Computed values

Within TASK on r²SCAN geometries, InN (hexagonal, P63mc) with 6.25% Se occupancy on the N site (2.0×10²¹ cm⁻³) (without spin-orbit coupling, periodic arrangement of neutral dopant atoms, undoped bulk r2SCAN cell dimensions) (remark: the same calculation in HSE06 missed its lab check) is found to have a calculated change in the band gap (undoped host with as many electrons in jellium) of -0.103 eV, a rise of the absorption edge (undoped host with as many electrons in jellium) of 2.265 eV, an optical effective mass (undoped host with as many electrons in jellium) of 0.525 m_e and a unscreened plasma energy (undoped host with as many electrons in jellium) of 2.29 eV.
Within r²SCAN+rVV10, the etch step Br2(g) → Br (held as an anion, near the surface but with no covalent bond to it) + Br (on a further Si and its neighbour Si), with the surface's Si-Si parted (the first reaction of Br2 near the Si-Si dimer bond of (*Si)2(*SiH)SiBr) on Si(100)-(2×1), with one H on each dimer atom (1.18 nm² cell) is found to have a Br-Br distance at the transition state (a bond that the reaction breaks) of 2.66 Å.